Calculated properties

Within WC, a two-dimensional crystal of titanium trisulfide (TiS$_3$) is found to have an ionization energy of 5.3 eV.
Within PBEsol, MgZrN$_2$(110) surface (I4$_1$/amd, tetragonal) (d$_{slab}$ = 7.9 Å) is found to have an ionization energy of 3.8 eV.
Within BEEF-vdW, Sr$_4$PbSe$_5$(100) surface (I4/m, tetragonal) (d$_{slab}$ = 14.7 Å) is found to have an ionization energy of 4.6 eV.
SrPtTeO$_6$(11$\bar{2}$0) surface (P312, trigonal) (d$_{slab}$ = 10.5 Å) was studied in LDA, where its ionization energy equals 6.1 eV.
InAl$_2$NAs$_2$(11$\bar{2}$0) surface (P3m1, trigonal) (d$_{slab}$ = 7.7 Å) was studied in TASK, where its ionization energy equals 5.5 eV.
Rb$_2$ZrCl$_4$Br$_2$(101) surface (I4/m, tetragonal) (d$_{slab}$ = 17.9 Å) was studied in HSE06, where its ionization energy equals 7.6 eV.
Within TM, the (11-20) surface of CsPbTlCl6 (P312) (14.4 Å film) is found to have an ionization energy of 6.9 eV.
Within r2SCAN, a film with its surfaces parallel to the (010) planes of lead dioxide (PbO$_2$) (film thickness ~15 Å) is found to have an ionization energy of 7.6 eV.
Within r2SCAN, the (100) surface of BiAlO3 (Pnma) (10.8 Å film) is found to have an ionization energy of 5.8 eV.
Ba$_2$PoMnO$_6$(110) surface (Fm$\bar{3}$m, cubic) (d$_{slab}$ = 11.6 Å) was studied in r2SCAN (remark: not the ground state), where its ionization energy equals 4.4 eV.
A two-dimensional crystal of PbAt$_2$ (P6$_3$mc, hexagonal) (layer number N = 1) was studied in HSE06, where its ionization energy equals 6.3 eV.
Within HSE06, Ga$_5$PAs$_3$Sb(11$\bar{2}$0) surface (R3m, rhombohedral) (d$_{slab}$ = 8.1 Å) is found to have an ionization energy of 5.3 eV.
Within r2SCAN, 2H delafossite silver aluminate(10$\bar{1}$0) surface (d$_{slab}$ = 7.5 Å) is found to have an ionization energy of 5.3 eV.
A two-dimensional crystal of SnGeSe$_4$ (P2$_1$/m, monoclinic) (N = 2 layers) was studied in HSE06+D3, where its ionization energy equals 6.3 eV.
Within PBEsol, Mg$_2$SeTe(11$\bar{2}$0) surface (P3m1, trigonal) (d$_{slab}$ = 6.6 Å) is found to have an ionization energy of 5.8 eV.
Within r2SCAN, MgZn$_4$S$_3$Te$_2$(11$\bar{2}$0) surface (R3m, rhombohedral) (d$_{slab}$ = 8.0 Å) is found to have an ionization energy of 5.9 eV.
Within HSE06, a film with its surfaces parallel to the (001) planes of RhAsTe (around 12 angstroms thick, outermost arsenic swapped out for antimony) is found to have an ionization energy of 5.1 eV.
CsKNa$_2$Te$_2$(10$\bar{1}$0) surface (P$\bar{3}$m1, trigonal) (d$_{slab}$ = 4.6 Å) was studied in AM05, where its ionization energy equals 2.7 eV.
The (001) surface of TiSe2 (Fd-3m) (12.6 Å film) was studied in HISS, where its ionization energy equals 6.0 eV.
Sr$_2$ZnNAs(100) surface (P2$_1$/m, monoclinic) (d$_{slab}$ = 19.5 Å) was studied in PBEsol, where its ionization energy equals 2.2 eV.
Within PBEsol, Ti$_2$RuNiSb$_2$(110) surface (I$\bar{4}$2d, tetragonal) (d$_{slab}$ = 8.5 Å) is found to have an ionization energy of 4.3 eV.
Within r2SCAN, CdHg$_2$Te$_3$(010) surface (Cc, monoclinic) (d$_{slab}$ = 6.9 Å) is found to have an ionization energy of 5.1 eV.
Within PBEsol, pyroxene SrCoGe$_2$O$_6$(001) surface (d$_{slab}$ = 5.3 Å) is found to have an ionization energy of 4.8 eV.
Ag$_2$AuGaF$_6$(010) surface (C2/m, monoclinic) (d$_{slab}$ = 12.8 Å) was studied in WC, where its ionization energy equals 6.4 eV.